Computed values

Within DFT (r2SCAN), monoclinic AsNb3P3Ta (space group Cm) is found to have a DOS within ~0.4 eV of EF of 0.219 states/eV per atom and a mixing energy relative to Nb4AsP3 and Ta4AsP3 in the Cm structure of -0.340 meV/atom.

Within PBE+D3(BJ), a N-on-Se substitution (N_Se) in hexagonal NbS2Se2W (space group P-6m2) (x_N = 12.5%) is found to have a DOS within ~0.4 eV of EF of 0.346 states/eV per atom.

hexagonal Al5Ni2 (space group P6_3/mmc) was studied in r2SCAN+rVV10, where its DOS within ~0.4 eV of EF equals 0.329 states/eV per atom.

A neutral N vacancy defect (Vac_N) in tetragonal strontium diazenide (space group I4/mmm) (supercell of 24 atoms) was studied in DFT-PBEsol, where its DOS within ~0.4 eV of EF equals 0.525 states/eV per atom.

Within DFT (r2SCAN), a neutral Ni-on-Si antisite (site 3 of 4) in PtNi3Si4 (space group Pmc21) (32-atom cell) is found to have a DOS within ~0.4 eV of EF of 0.334 states/eV per atom.

Mo2Pt2SSe4Te3 (space group Pm) was studied in rev-vdW-DF2, where its DOS within ~0.4 eV of EF equals 0.492 states/eV per atom.

Within rSCAN, γ-titanium aluminide is found to have a DOS within ~0.4 eV of EF of 0.795 states/eV per atom.

monoclinic ordered Hf0.375Ti0.625Si (space group Pm) was studied in TPSS, where its DOS within ~0.4 eV of EF equals 0.355 states/eV per atom.

Within DFT-PBEsol, Pb substituting for Bi in BiRuO3 (space group R3c) (1 in 6) is found to have a DOS within ~0.4 eV of EF of 0.628 states/eV per atom.

Within DFT (r2SCAN), an Au-on-Cu substitution (Au_Cu) in monoclinic lithium cuprate (space group C2/m) (1 out of 5) (remark: doubtful) is found to have a DOS within ~0.4 eV of EF of 0.374 states/eV per atom.

A nanosheet of Se4SnTa was studied in DFT (r2SCAN), where its DOS within ~0.4 eV of EF equals 0.325 states/eV per atom.

Sn6Ge3Pb2Si (space group C2) was studied in DFT-PBE, where its DOS within ~0.4 eV of EF equals 0.149 states/eV per atom and its mixing energy relative to Sn2GeSi and Sn2GePb in the P-4m2 structure equals 7.645 meV/atom.

A neutral Sc vacancy defect (Vac_Sc) (6-fold site) in hexagonal As2CSc2Sr2 (space group P-6m2) (supercell of 28 atoms) was studied in DFT (LDA), where its DOS within ~0.4 eV of EF equals 0.555 states/eV per atom.

Within optB88-vdW, an Ir-on-Pt substitution (Ir_Pt) (next to 3 Co and 9 Pt) in trigonal CoCu2Pt3 (space group P3m1) (x_Ir = 16.7%) is found to have a DOS within ~0.4 eV of EF of 0.836 states/eV per atom, a DOS spin polarization near EF of -23.58 %, a net spin magnetic moment per cell of 3.853 μB and a maximum local spin moment of 1.769 μB.

A neutral Mo vacancy defect (Vac_Mo) (site 1 of 5) in orthorhombic ordered W0.125Mo0.875N (space group Pmm2) (supercell of 32 atoms) was studied in DFT (r2SCAN), where its DOS within ~0.4 eV of EF equals 0.331 states/eV per atom.

cubic ordered Zr0.25Ti0.75N (space group Pm-3m) was studied in optB88-vdW, where its DOS within ~0.4 eV of EF equals 0.443 states/eV per atom.

NbMoAlC (space group P-6m2) was studied in LAK, where its DOS within ~0.4 eV of EF equals 0.443 states/eV per atom.

Within DFT-PBEsol, S substituting for Te (next to 6 In) in In2GaTe3 (space group P-3m1) (1 in 12) is found to have a DOS within ~0.4 eV of EF of 0.410 states/eV per atom.

Within DFT (r2SCAN), a neutral Cu-on-Co antisite (Cu_Co) in tetragonal Al2CoCu (space group P4/mmm) (supercell of 32 atoms) is found to have a DOS within ~0.4 eV of EF of 0.287 states/eV per atom, a DOS spin polarization near EF of -14.51 % and a maximum local spin moment of 0.847 μB.

A Ge-on-As substitution (Ge_As) (site 1 of 4) in trigonal AsGa2N (space group P3m1) (x_Ge = 25%) was studied in DFT-PBE, where its DOS within ~0.4 eV of EF equals 0.147 states/eV per atom.

Within DFT-PBE, a neutral As-on-Ge antisite (next to 6 Ge) in Ge5As3 (space group Pm-3m) (32-atom cell) is found to have a DOS within ~0.4 eV of EF of 0.429 states/eV per atom.

An In-on-Ta substitution (In_Ta) (site 1 of 2) in trigonal C2SiTa (space group P3m1) (+1.5% biaxial strain in the (0001) plane (indexed on the ordered cell), 1 in 8) was studied in DFT-PBEsol (remark: doubtful: the average over energy may be far from the value at the Fermi level itself, and can even change the other way), where its DOS within ~0.4 eV of EF equals 0.228 states/eV per atom.

Within DFT-PBE, trigonal C3CrMoTa (space group P3m1) (biaxially strained by +1% in the (0001) plane) is found to have a DOS within ~0.4 eV of EF of 0.507 states/eV per atom, a DOS spin polarization near EF of 9.46 % and a maximum local spin moment of 1.603 μB.

Within DFT (r2SCAN), neutral O in an interstitial position (O_i) in orthorhombic MoS8Ta2W (space group Pmm2) (supercell of 24 atoms) (remark: doubtful: the cell, or its vacuum, may be too small for this result) is found to have a DOS within ~0.4 eV of EF of 0.203 states/eV per atom.